First-principles data

| formula | case | theory | remark | ¹⁷O quadrupole coupling C_Q (eQV_zz/h) [MHz] |
|---|---|---|---|---|
| low-density amorphous structure of InGaZnO4 at 5.24 grams per cubic centimetre | O atom (bonded to 1 Ga and 2 Zn at 1.79 to 1.96 Å), pristine structure from quench run 1 | HSE06 on r2SCAN geometries | such values missed their lab check; a learned potential made the glass; the sign means little, as η is near 1 | 4.91 |